First-principles data

Q: What does RPBE//rev-vdW-DF2 give for CH₂CC* + O* -> CHCC* + OH* on Ru (10-11)?
A: The reaction barrier referenced to the separately adsorbed reactants is 1.81 eV.

Q: What does RPBE//rev-vdW-DF2 give for the reaction CHC(O)O* + O* → CC(O)O* + OH* on Mo(321)?
A: The reaction barrier referenced to the separately adsorbed reactants is 1.17 eV.

Q: What does RPBE//rev-vdW-DF2 give for the reaction Rh(C2H4)2(Cp)* + O* → Rh(cyclo[CCHCHCHCH])(C2H4)2* + OH* on Rh(111) precovered with 10.2 O per nm² (1.57 nm² cell) (remark: includes a transfer of charge that depends on the cell, and is probably overstated)?
A: The reaction barrier referenced to the separately adsorbed reactants is 1.20 eV.